CeRhAl4Si2 (space group P4/mmm, #123)
functional: a learned potential, on slabs that it relaxed and DFT didn't
Wulff-averaged surface energy from slabs optimized by a machine learning interatomic potential without DFT relaxation: 1.31 J/m^2
area fraction of the dominant facet family in the Wulff shape (MLIP-relaxed slabs, no DFT relaxation): 49 %
flatness of the Wulff construction from slabs optimized with a machine-learned interatomic potential and not with DFT: 1.211
elongation of the Wulff construction from slabs optimized with a machine learning interatomic potential but not with DFT: 1
equilibrium morphology sphericity (slabs optimised by ML potential, not by DFT): 0.94